Calculated properties

Within BSE on r²SCAN, RbIO3 in R3m is found to have a linear dichroism of the O K edge of 1.07 Mb and a depth of the O K edge's first peak under the conduction band by the Bethe-Salpeter equation of 1.7 eV.
zirconium molybdenum oxide (ZrMo2O8) in #31 was studied in BSE on r²SCAN, where its linear dichroism of the O K edge equals 1.68 Mb and its depth of the O K edge's first peak under the conduction band by the Bethe-Salpeter equation equals 2.1 eV.
yttrium zirconium oxide (Y2ZrO5) in #15 was studied in BSE on r²SCAN, where its linear dichroism of the O K edge equals 1.22 Mb and its depth of the O K edge's first peak under the conduction band by the Bethe-Salpeter equation equals -0.1 eV.
Bi2Ca2O2Se3 in #12 was studied in BSE on r²SCAN, where its linear dichroism of the O K edge equals 3.61 Mb and its depth of the O K edge's first peak under the conduction band by the Bethe-Salpeter equation equals -0.1 eV.
Within BSE on r²SCAN, BaSr4O5 in R-3m is found to have a linear dichroism of the O K edge of 0.55 Mb and a depth of the O K edge's first peak under the conduction band by the Bethe-Salpeter equation of -1.8 eV.
Within BSE on r²SCAN, Hf2La2O7 pyrochlore is found to have a linear dichroism of the O K edge of 0.00 Mb and a depth of the O K edge's first peak under the conduction band by the Bethe-Salpeter equation of 0.6 eV.
Within BSE on r²SCAN, cerium protactinium oxide (CePa2O7) in #166 is found to have a linear dichroism of the O K edge of 0.58 Mb and a depth of the O K edge's first peak under the conduction band by the Bethe-Salpeter equation of 0.8 eV.
Within BSE on r²SCAN, NdBa2SbO6 in #148 is found to have a linear dichroism of the O K edge of 0.13 Mb and a depth of the O K edge's first peak under the conduction band by the Bethe-Salpeter equation of 1.4 eV.
NaAlO2 in Pna21 was studied in BSE on r²SCAN, where its linear dichroism of the O K edge equals 1.14 Mb and its depth of the O K edge's first peak under the conduction band by the Bethe-Salpeter equation equals -0.9 eV.
Within BSE on r²SCAN, Sb2Si3O9 in P63/m is found to have a linear dichroism of the O K edge of 0.66 Mb and a depth of the O K edge's first peak under the conduction band by the Bethe-Salpeter equation of 0.9 eV.
orthorhombic LaScO3 in Pnma was studied in BSE on r²SCAN, where its linear dichroism of the O K edge equals 1.12 Mb and its depth of the O K edge's first peak under the conduction band by the Bethe-Salpeter equation equals 0.4 eV.
NaH3Se2O6 in #14 was studied in BSE on r²SCAN, where its linear dichroism of the O K edge equals 7.43 Mb and its depth of the O K edge's first peak under the conduction band by the Bethe-Salpeter equation equals 3.6 eV.